Calculated properties

N diffusion along the Σ3 (110) twist grain boundary in bcc Mo by RPBE (remark: the same calculation in r2SCAN missed its lab check) => activation energy including any defect formation (along [1-12]) 1.50 eV, activation energy including any defect formation (along [1-1-1]) 1.51 eV, activation energy in the easiest direction minus the bulk's 0.81 eV, activation energy in the easiest direction minus the bulk's, plus the segregation energy -0.44 eV
reaction AlH(Cp)* → AlH* + (Cp)* on Al/Cu-terminated θ-CuAl2(101) by RPBE//rev-vdW-DF2 (remark: DFT didn't follow the whole path) => activation barrier from the adsorbed reactant 1.00 eV